DFT results

amorphous InGaZnO4 with 6.9 OH per nm², reaction O-BCl2* + H2O → O-BCl(OH)* + HCl (co-reactant's ligand exchange; following O-H* + BCl3 → O-BCl2* + HCl; the grafted B is bonded to one O and one OH of the surface), 1.16 nm² cell / RPBE//r²SCAN+rVV10 (remark: not checked against measurements; one patch of a glass that a learned potential made) / adsorption energy of the reactant before it reacts (negative values mean binding) -0.35 eV / E_rxn (separated products vs. separated reactants) -0.08 eV / reaction energy for the lowest-energy site found, between separated reactants and separated products -0.14 eV